{"compound": "SnO/In2Se3-tet van der Waals heterostructure", "method": "r2SCAN+rVV10", "binding energy [meV/Å²]": 10.4, "spacing [Å]": 3.83, "interface dipole [eV]": -0.0314}